Simulation summary

| crystal | space group | case | method | result |
|---|---|---|---|---|
| Ti4SbN4 | I4/mmm | - | DFT (r2SCAN) | hyperbolic window width ΔE 0.12 eV; chroma C* 8; color coordinate L* 83; a* (CIE 1976 L*a*b*) -2; CIE b* 8; smallest eigenvalue of the plasma frequency tensor 2.01 eV |
| GeOF₂ | Cc, monoclinic | - | hybrid DFT (HSE06) | ΔE_f -2.08 eV/atom |
| Sr₂YO₃ | Immm, orthorhombic | - | r2SCAN+rVV10 | shear modulus 74 GPa; modulus of elasticity in tension 182 GPa |
| Pb2LaAl3O8 | Pn-3m | - | DFT (r2SCAN) | ΔE_f -2.82 eV/atom |
| YZnSn(101̄4) | P6₃/mmc, hexagonal | - | DFT (r2SCAN) | surface energy σ 1.04 J m⁻² |
| GaAlTe3 | Cmc21 | - | DFT (r2SCAN) | mass density 4.94 g/cm3; decomposition energy ΔE_d (compound minus competing phases) 49 meV/atom; cohesive energy of the solid 3.08 eV/atom |
| CaPo | Fm3̄m, cubic | temperature: 300, bands: hse06, carriers: electrons, doping: 19 | r2SCAN's bands fitted to HSE06's (with spin-orbit coupling) | E_g of the adopted band structure in HSE06 with spin-orbit interaction 1.21 eV |
| Ca₄Ta₆O₁₉ | I23, cubic | - | HSE06, of the electrons alone, at long wavelengths | n_max − n_min 0.000; refr. index 1.949 |
| Mg₂GeO₄ | Fd3̄m, cubic | temperature: 300 | Boltzmann equation in PET-MAD, on a structure that the potential relaxed and DFT didn't | wave-like tunneling fraction of κ_L at 300 K from the Boltzmann transport equation with a machine learning potential 2.24 %; four-phonon scattering fraction for heat-carrying phonons at 300 K (BTE, MLIP) 2.0 %; phonon mean free path at which the normalized cumulative κ_L reaches 0.5 (BTE with an MLFF, T = 300 K) 92.2 nm; κ_lat (a axis, 300 K, MLIP-BTE) 32.22 W/mK; b-axis lattice thermal conductivity at 300 K (machine-learned interatomic potential, phonon BTE) 32.22 W/mK; κ_ph ∥ c (300 K, BTE, ML potential) 32.22 W/mK |
| LaGaAlN₃ | Cc, monoclinic | - | DFT (r2SCAN) | cell volume per atom 13.6 Å3/atom |
| Hg₂BeTe₃ | Cc, monoclinic | - | hybrid DFT (HSE06) | computed direct gap E_g^dir 1.16 eV |
| LiAl₅ | Cmcm, orthorhombic | - | optB86b-vdW | cell volume per atom 16.5 Å3/atom |
| α-Cs2CdI4 | P21/m | - | r2SCAN+rVV10 | mass density 4.43 g/cm3; decomposition energy ΔE_d (compound minus competing phases) -5 meV/atom; cohesive energy of the solid 2.59 eV/atom |
| Mn₂TeS | Pmn2₁, orthorhombic | - | r2SCAN+rVV10 | net spin moment 0.00 μB/atom |
| CdMn₃SeS₃ | P3m1, trigonal | - | DFT (r2SCAN) | ΔE_f -1.00 eV/atom |
| Pd₃SeS₂ | P4₂/mmc, tetragonal | - | r2SCAN+rVV10 | cell volume per atom 19.5 Å3/atom |